Calculated properties

| Crystal | Symmetry | System | Method | E(ε) − E(0) [meV/atom] | τ [GPa] |
|---|---|---|---|---|---|
| Ba₂InBi | Amm2 | +1.2% shear strain between [100] and [001] | PET-OMAD-S (machine-learned potential) | 0.127 | 0.088 |